compound	symmetry	method	(ρλ)_max (worst transport axis) [×10⁻¹⁶ Ω m²]
Sc<sub>2</sub>Rh<sub>4</sub>GaGe	P4/mmm, tetragonal	DFT-r2SCAN	28.1
Sc<sub>2</sub>NiPt	P4/mmm, tetragonal	DFT-r2SCAN	8.15
LaFeNi2	P63/mmc	DFT-r2SCAN	66.7
Bi3In3S8	R-3m	r2SCAN+rVV10	53.5